First-principles data

Crystal & Symmetry & System & Theory & Density of electronic states g(E) within roughly 0.2 eV on either side of the Fermi level [states/eV per atom] \\
\hline
AuCu₂SiS₄ & I4̄2m & (100) surface plane, 8.0 Å slab & HSE06 hybrid DFT & 0.398 \\